{"formula": "ω-tungsten diboride", "case": "neutral v_{B} defect (site 2 of 3), 48-atom supercell", "xc": "DFT-PBEsol", "average displacement of first-nearest-neighbor atoms away from the defect site [Å]": -0.061, "largest host-atom relaxation distance [Å]": 0.061}
{"formula": "AlGaN₂", "sg": "P3m1", "case": "neutral v_{Ga} defect, 36-atom supercell", "xc": "DFT-PBEsol", "average displacement of first-nearest-neighbor atoms away from the defect site [Å]": 0.168, "largest host-atom relaxation distance [Å]": 0.196}
{"formula": "Al₅GaIn₂N₈", "sg": "P3m1", "case": "neutral v_{Al} defect (site 4 of 5), 48-atom supercell", "xc": "DFT-PBE", "average displacement of first-nearest-neighbor atoms away from the defect site [Å]": 0.351, "largest host-atom relaxation distance [Å]": 0.386}
{"formula": "Cu2InGaS4", "sg": "I-4", "case": "neutral In-on-Cu antisite (site 2 of 2), 32-atom cell", "xc": "DFT-PBE", "average displacement of first-nearest-neighbor atoms away from the defect site [Å]": 0.262, "largest host-atom relaxation distance [Å]": 0.265}
{"formula": "zinc-blende CdTe", "sg": "F-43m", "case": "neutral Cd vacancy, 32-atom cell", "xc": "DFT-r2SCAN", "average displacement of first-nearest-neighbor atoms away from the defect site [Å]": -0.238, "largest host-atom relaxation distance [Å]": 0.238}
{"formula": "TiNiSi2", "sg": "P4/mmm", "case": "neutral Ni vacancy, 32-atom cell", "xc": "DFT-PBEsol", "average displacement of first-nearest-neighbor atoms away from the defect site [Å]": -0.005, "largest host-atom relaxation distance [Å]": 0.278}
{"formula": "HfSnS4", "sg": "P-3m1", "case": "neutral S-on-Sn antisite, 24-atom cell", "xc": "r2SCAN+D3(BJ)", "average displacement of first-nearest-neighbor atoms away from the defect site [Å]": -0.083, "largest host-atom relaxation distance [Å]": 0.085}
{"formula": "Zr4WC5", "sg": "R-3m", "case": "neutral C vacancy (site 2 of 3), 30-atom cell", "xc": "DFT-PBE", "average displacement of first-nearest-neighbor atoms away from the defect site [Å]": 0.095, "largest host-atom relaxation distance [Å]": 0.095}